Computed values

PBEsol+SOC run on Cu2MoBr6 [R-3] finished: calculated E_gap = 0.00 eV
MACE-MPA-0 (machine-learned potential) run on orthorhombic AsGe2PRu4Sr2 [Amm2], +2% biaxial strain in the (100) plane finished: strain energy = 7.403 meV per atom, average in-plane stress (tensile positive) = 2.929 GPa
HSE run on monoclinic ordered Rb0.5K0.5O [C2/c], +1.5% uniaxial strain along [001] finished: frequency of the lowest Γ-point optical mode (negative values denote imaginary frequencies) = 62.52 1/cm
TASK run on orthorhombic CaCdSe4Zn2 [Pmm2] finished: electron band mass = 0.22 m_0
PET-OMat-S (machine-learned potential) run on rhombohedral Ge4SSeTe2 [R3m], -1% biaxial strain in the (0001) plane finished: volume per atom = 25.2 Å³/atom
r²SCAN run on Sn4Ge7Si [P3m1] finished: frequency of the lowest Γ-point optical mode (negative values denote imaginary frequencies) = 29.51 1/cm
r2SCAN+D3(BJ) run on β-gallium monosulfide, +2% uniaxial strain along [11-20] finished: c-axis length = 15.43 Å, ρ_calc = 3.893 g cm⁻³, mean NN distance = 2.324 Å, minimum first-shell coordination distance d_min of S = 2.324 Å, largest S–ligand distance in the first coordination shell = 2.339 Å, mean strain normal to the load axis = -0.510 % [lab value: unstrained GaS (hexagonal, P63/mmc): density = 3.75 g/cm³; unstrained GaS (hexagonal, layered, P63/mmc): a = 3.59, c = 15.49 Å]
r²SCAN run on hexagonal BaO6SnTe [P-6c2] finished: hole effective mass (harmonic mean over directions) = 1.978 m_0
r2SCAN+SOC run on Zr3In3Al2 [P-62m], on the lattice of Ti3In3Al2 finished: mean density of states in a window of roughly ±0.2 eV centred on EF = 0.563 states/eV per atom
DSH run on LiCaIrH6 [F-43m] finished: calculated Eg (direct) = 6.347 eV
GGA-PBEsol run on Rb6OTe2 [P-3m1] finished: ε(0) = 9.9
r²SCAN run on CaIr2SiGe [I4mm], +1% biaxial strain in the (100) plane finished: frequency of the lowest Γ-point optical mode (negative values denote imaginary frequencies) = 121.1 1/cm
r²SCAN run on tetragonal MgPt2SrZn [I-4m2] finished: resistivity ρ at 300 K = 11.0 μΩ cm
r2SCAN+SOC run on Ti6InSn2 [P-62m] finished: formation energy from the elements = -0.22 eV atom⁻¹
r²SCAN run on trigonal magnesia [P3m1], +3.6% shear strain between [1-100] and [11-20] finished: mean NN distance = 1.970 Å, minimum first-shell coordination distance d_min of O = 1.968 Å, largest O–ligand distance in the first coordination shell = 1.995 Å
r²SCAN run on Y2ZnIn3 [Cm], on the lattice of Ca2ZnIn3 finished: mean density of states in a window of roughly ±0.2 eV centred on EF = 0.534 states/eV per atom, isotropically averaged Drude plasma energy = 3.658 eV, orientation-averaged ρλ product = 20.67 10⁻¹⁶ Ω m²
PBEsol+SOC run on tetragonal Cs2H4Sr [I4/mmm] finished: calculated E_gap = 2.62 eV
HSE run on zinc orthosilicate phase III, +3% shear strain between [001] and [010] finished: mean NN distance = 1.725 Å, minimum first-shell coordination distance d_min of O = 1.627 Å, largest O–ligand distance in the first coordination shell = 1.633 Å
SevenNet-0 (machine-learned potential) run on Ba2SrP2O6 [C2/m] (remark: without LO-TO splitting) finished: highest phonon wavenumber at q = 0 (without LO–TO splitting) = 925 1/cm
GGA-PBEsol run on orthorhombic La2ScSn2 [Immm], on the lattice of La2ScGe2 finished: mean density of states in a window of roughly ±0.2 eV centred on EF = 0.956 states/eV per atom, isotropically averaged Drude plasma energy = 2.676 eV, orientation-averaged ρλ product = 20.88 10⁻¹⁶ Ω m²
GGA-PBEsol run on hexagonal AlPt2Sc [P63/mmc], on the lattice of ScPt2Sn finished: resistivity ρ at 300 K = 27.2 μΩ cm
vdW-DF2 run on cubic HgK2Se [Fm-3m] finished: hole effective mass (harmonic mean over directions) = 0.685 m_0, shear modulus (VRH average) = 10.87 GPa, Young's modulus (Voigt–Reuss–Hill average) = 27.81 GPa, elastic constant C11 = 38.45 GPa, elastic constant C12 = 12.33 GPa
GGA-PBEsol run on orthorhombic As2K3Na6P [Immm] finished: formation energy from the elements = -0.33 eV atom⁻¹
MS2 run on hexagonal RbScTe2 [P63/mmc], +1.6% biaxial strain in the (0001) plane finished: calculated Eg (direct) = 1.832 eV
GGA-PBEsol run on hexagonal Cu3SrZn2 [P6/mmm], on the lattice of SrRh3Zn2 finished: mean density of states in a window of roughly ±0.2 eV centred on EF = 0.358 states/eV per atom, isotropically averaged Drude plasma energy = 6.464 eV, Drude ħω_p (ab-plane component) = 5.353 eV, intraband plasma energy for polarisation parallel to the c axis = 8.248 eV, orientation-averaged ρλ product = 10.93 10⁻¹⁶ Ω m², in-plane ρ0 × λ (⊥ c) = 14.81 10⁻¹⁶ Ω m²
PBEsol+DMFT run on tetragonal Ba4C2CuNaO10 [I-42m], at 6 GPa finished: largest lasting magnetic moment of any d shell in the paramagnetic regime = 0.019 Bohr magnetons, largest instantaneous d-shell magnetic moment = 0.812 Bohr magnetons
OFR2 run on rhombohedral Hf2RhV3 [R-3m] finished: mean density of states in a window of roughly ±0.2 eV centred on EF = 0.612 states/eV per atom
r2SCAN-L run on orthorhombic indium(III) antimonide [Cmcm], +2.4% biaxial strain in the (010) plane finished: mean density of states in a window of roughly ±0.4 eV centred on EF = 0.430 states/eV per atom, strain energy = 6.384 meV per atom, average in-plane stress (tensile positive) = 1.319 GPa
QSGW run on tetragonal AlB2N3 [I-4m2] finished: calculated E_gap = 5.39 eV
GGA-PBEsol run on trigonal Cu2InSb2 [P-3m1] finished: mean density of states in a window of roughly ±0.2 eV centred on EF = 0.373 states/eV per atom, shear modulus (VRH average) = 22.16 GPa, Young's modulus (Voigt–Reuss–Hill average) = 59.53 GPa, elastic constant C11 = 88.01 GPa, elastic constant C12 = 59.72 GPa, elastic constant C13 = 43.19 GPa
BEEF-vdW run on monoclinic magnesium metastannate [P21/m], -0.8% uniaxial strain along [010] (remark: without LO-TO splitting) finished: highest phonon wavenumber at q = 0 (without LO–TO splitting) = 679 1/cm
DD-r2SCANH run on trigonal HNaPRb [P3m1], on the lattice of KNaPH finished: calculated E_gap = 2.76 eV